DFT results

tetragonal CdSSe2Zn2 (I-4m2), (100) surface, 6.0-Å-thick slab by DFT-r2SCAN => surface energy 0.5 J/m²